Simulation summary

With DFT (PBEsol), we obtain for CoFe(001) in Imma (7.9 Å film) a surface energy γ of 2.63 J/m².
With PBE+D4, we obtain for BrClNa2(11-20) in R-3m (4.0 Å film) (remark: doubtful: it includes the strain energy of another functional's geometry) a surface energy γ of 0.38 J/m².
With DFT-LDA, we obtain for AgCu2Sn(001) in Cmcm (11.0 Å film) (remark: doubtful: it includes the strain energy of another functional's geometry) a surface energy γ of 1.10 J/m².
With WC, we obtain for Hf2N2O(101) in I4/mmm (11.2 Å film) (remark: doubtful: it includes the strain energy of another functional's geometry) a surface energy γ of 1.19 J/m².
With SCC-DFTB (tight binding), we obtain for hcp Ag(0001) in P63/mmc (7.2 Å film) a surface energy γ of 1.11 J/m². Experimentally, Ag (Fm-3m) has a mean surface energy of 1.14 J/m² (crystal-vapour).
Calculations on beta-tin Si(001) in I41/amd (7.2 Å film) with PET-OMAD-S (machine-learned potential) yield a surface energy γ of 1.23 J/m². Experimentally, Si (Fd-3m) has a surface energy of 1.23 J/m² ({111} implied).
With WC, we obtain for AuKS(100) in Cmcm (9.4 Å film) a surface energy γ of 0.28 J/m².
Calculations on the (100) surface of Pd2InSb in Pmn21 (3.9 Å film) with r2SCAN meta-GGA (remark: doubtful: it includes the strain energy of another functional's geometry) yield a surface energy γ of 0.85 J/m².